* LuRu2B2 (space group I4/mmm, No. 139): DFT-PBEsol volume 13.5 Å³ per atom